When Bi4Pt2Rb3Cs (Amm2) is calculated with DFT-HSE06, the ρ_calc is 6.802 g/cc, the mean distance to the closest neighbouring atom is 3.087 Å, the a is 7.010 Å, the cell length b is 7.635 Å, the lattice constant c is 14.74 Å and the mean nearest-neighbour (NN) distance of cesium for a coordination number of 2 is 3.911 Å. We ran DFT-HSE06 on Ag4CaSrGe2S8 (P222) and found that its ρ_calc is 4.448 g/cc, its mean distance to the closest neighbouring atom is 2.389 Å, its a is 6.820 Å, its cell length b is 7.068 Å, its lattice constant c is 7.441 Å and its mean nearest-neighbour (NN) distance of strontium for a coordination number of 8 is 3.238 Å. When Au12InSb3 (Fmm2) is calculated with DFT-PBEsol, the ρ_calc is 15.87 g/cc, the mean distance to the closest neighbouring atom is 2.910 Å, the mean nearest-neighbour (NN) distance of indium for a coordination number of 12 is 2.950 Å and the mean nearest-neighbour (NN) distance of antimony for a coordination number of 12 is 2.990 Å. We ran DFT-r2SCAN on TaHfMo2C2N2 (C2/m) and found that its ρ_calc is 11.54 g/cc, its mean distance to the closest neighbouring atom is 2.185 Å, its a is 10.34 Å, its cell length b is 3.129 Å, its lattice constant c is 10.93 Å and its angle β between the conventional lattice vectors a and c is 100.9 degrees. We ran DFT-r2SCAN on Rh2IrVY2 (C2/m) and found that its ρ_calc is 9.799 g/cc, its mean distance to the closest neighbouring atom is 2.663 Å, its a is 8.539 Å, its cell length b is 5.563 Å, its lattice constant c is 5.074 Å and its angle β between the conventional lattice vectors a and c is 118.2 degrees. When Ca7SrN4H4 (R3m) is calculated with DFT-r2SCAN, the ρ_calc is 2.697 g/cc, the mean distance to the closest neighbouring atom is 2.465 Å, the a is 7.213 Å, the lattice constant c is 17.56 Å, the mean nearest-neighbour (NN) distance of strontium for a coordination number of 6 is 2.601 Å and the mean nearest-neighbour (NN) distance of calcium for a coordination number of 6 is 2.544 Å. When Sc3AsSeS (Imm2) is calculated with DFT-r2SCAN, the ρ_calc is 4.543 g/cc, the mean distance to the closest neighbouring atom is 2.646 Å, the mean nearest-neighbour (NN) distance of selenium for a coordination number of 6 is 2.750 Å and the mean nearest-neighbour (NN) distance of sulfur for a coordination number of 6 is 2.655 Å. When NiRhV3Ta3 (R3) is calculated with DFT-r2SCAN, the ρ_calc is 12.02 g/cc, the mean distance to the closest neighbouring atom is 2.510 Å, the a is 6.926 Å, the lattice constant c is 8.552 Å, the mean nearest-neighbour (NN) distance of vanadium for a coordination number of 14 is 2.848 Å and the mean nearest-neighbour (NN) distance of tantalum for a coordination number of 14 is 2.859 Å. When BC2V6 (R-3) is calculated with DFT-r2SCAN, the ρ_calc is 5.719 g/cc, the mean distance to the closest neighbouring atom is 2.033 Å, the a is 5.018 Å, the lattice constant c is 13.60 Å, the mean nearest-neighbour (NN) distance of carbon for a coordination number of 6 is 2.029 Å and the mean nearest-neighbour (NN) distance of boron for a coordination number of 6 is 2.071 Å. When ZrW2Cr2MoN6 (P312) is calculated with DFT-PBEsol, the ρ_calc is 10.62 g/cc, the mean distance to the closest neighbouring atom is 2.132 Å, the a is 4.910 Å, the lattice constant c is 5.563 Å, the mean nearest-neighbour (NN) distance of molybdenum for a coordination number of 6 is 2.119 Å and the mean nearest-neighbour (NN) distance of chromium for a coordination number of 6 is 2.155 Å. We ran DFT-HSE06 on Cd2Rb2OSeS (P-1) and found that its ρ_calc is 4.622 g/cc, its mean distance to the closest neighbouring atom is 2.509 Å, its a is 6.931 Å, its cell length b is 7.460 Å, its lattice constant c is 8.498 Å and its mean nearest-neighbour (NN) distance of selenium for a coordination number of 3 is 2.720 Å. When Ba4CuAgAu2O8 (I4/mmm) is calculated with DFT-r2SCAN, the ρ_calc is 7.345 g/cc, the mean distance to the closest neighbouring atom is 2.155 Å, the a is 5.548 Å, the lattice constant c is 18.26 Å, the mean nearest-neighbour (NN) distance of copper for a coordination number of 4 is 1.874 Å and the mean nearest-neighbour (NN) distance of silver for a coordination number of 4 is 2.049 Å. We ran DFT-r2SCAN on MoNb2TaAs8 (Pm) and found that its ρ_calc is 8.218 g/cc, its mean distance to the closest neighbouring atom is 2.600 Å, its a is 7.769 Å, its cell length b is 3.410 Å, its lattice constant c is 8.707 Å and its angle β between the conventional lattice vectors a and c is 111.5 degrees. When Na4K2Cs2TeSe3 (Pm) is calculated with DFT-HSE06, the ρ_calc is 3.316 g/cc, the mean distance to the closest neighbouring atom is 3.162 Å, the a is 9.549 Å, the cell length b is 4.947 Å, the lattice constant c is 9.561 Å and the angle β between the conventional lattice vectors a and c is 117.4 degrees. We ran DFT-r2SCAN on GaInZn4La2 (Pmm2) and found that its ρ_calc is 7.021 g/cc, its mean distance to the closest neighbouring atom is 2.766 Å, its mean nearest-neighbour (NN) distance of indium for a coordination number of 4 is 2.834 Å and its mean nearest-neighbour (NN) distance of gallium for a coordination number of 4 is 2.700 Å. We ran DFT-PBEsol on Fe6Mn3SiGe2 (Immm) and found that its ρ_calc is 8.566 g/cc, its mean distance to the closest neighbouring atom is 2.394 Å, its a is 3.944 Å, its cell length b is 5.592 Å, its lattice constant c is 11.83 Å and its mean nearest-neighbour (NN) distance of silicon for a coordination number of 8 is 2.383 Å. When ordered K1.25Li0.75O (P-43m) is calculated with DFT-HSE06, the ρ_calc is 2.205 g/cc, the mean distance to the closest neighbouring atom is 2.549 Å, the a is 5.954 Å, the mean nearest-neighbour (NN) distance of lithium for a coordination number of 4 is 2.550 Å and the mean nearest-neighbour (NN) distance of potassium for a coordination number of 4 is 2.597 Å. When Al2GaInN3P (Cm) is calculated with DFT-r2SCAN, the ρ_calc is 4.637 g/cc, the mean distance to the closest neighbouring atom is 2.012 Å, the mean nearest-neighbour (NN) distance of gallium for a coordination number of 4 is 2.092 Å and the mean nearest-neighbour (NN) distance of indium for a coordination number of 4 is 2.236 Å. When Ca2SiTe3Se (Amm2) is calculated with DFT-PBEsol, the ρ_calc is 4.298 g/cc, the mean distance to the closest neighbouring atom is 2.746 Å, the a is 3.974 Å, the cell length b is 11.81 Å, the lattice constant c is 9.381 Å and the nearest-neighbor distance averaged over Se atoms is 2.627 Å. When BeZn3Te3S (R3m) is calculated with DFT-PBEsol, the ρ_calc is 5.340 g/cc, the mean distance to the closest neighbouring atom is 2.358 Å, the a is 8.189 Å, the lattice constant c is 9.959 Å, the mean nearest-neighbour (NN) distance of tellurium for a coordination number of 4 is 2.565 Å and the mean nearest-neighbour (NN) distance of sulfur for a coordination number of 4 is 2.334 Å. When InCuSrSe3 (Cmcm) is calculated with DFT-r2SCAN, the ρ_calc is 5.885 g/cc, the mean distance to the closest neighbouring atom is 2.620 Å, the a is 4.059 Å, the cell length b is 13.17 Å, the lattice constant c is 10.62 Å and the nearest-neighbor distance averaged over Se atoms is 2.463 Å. When Sc4Sb2PS (Cmmm) is calculated with DFT-r2SCAN, the ρ_calc is 4.560 g/cc, the mean distance to the closest neighbouring atom is 2.780 Å, the a is 7.951 Å, the cell length b is 11.24 Å, the lattice constant c is 3.964 Å and the mean nearest-neighbour (NN) distance of antimony for a coordination number of 6 is 2.809 Å. We ran DFT-r2SCAN on Al3TiRh6Ir6 (Fmm2) and found that its ρ_calc is 14.16 g/cc, its mean distance to the closest neighbouring atom is 2.676 Å, its a is 7.627 Å, its cell length b is 7.637 Å, its lattice constant c is 15.30 Å and its mean nearest-neighbour (NN) distance of aluminum for a coordination number of 12 is 2.699 Å. We ran DFT-r2SCAN on GaV4Ta4Ge3 (P2/m) and found that its ρ_calc is 11.20 g/cc, its mean distance to the closest neighbouring atom is 2.641 Å, its a is 5.119 Å, its cell length b is 4.967 Å, its lattice constant c is 7.089 Å and its angle β between the conventional lattice vectors a and c is 90.41 degrees.